cubic MgYCuGa in F-43m; GGA-PBEsol; ΘD (elastic): 325.9 K
orthorhombic TaAlSi in Fdd2; HSE06 hybrid DFT; ΘD (elastic): 468.3 K
trigonal LiYS2 in P-3m1; GGA-PBEsol; ΘD (elastic): 354.4 K
orthorhombic WTiSiGe in Pmm2; GGA-PBEsol; ΘD (elastic): 373.5 K
monoclinic InGa2PSb2 in Cm; GGA-PBEsol; ΘD (elastic): 262.7 K
orthorhombic ZrPd3Au2 in Cmmm; GGA-PBEsol; ΘD (elastic): 300.8 K
MgCdZn2S4 in R3m; DFT-LDA; ΘD (elastic): 290.0 K
WPt2Cu in P4/mmm; DFT-LDA; ΘD (elastic): 356.8 K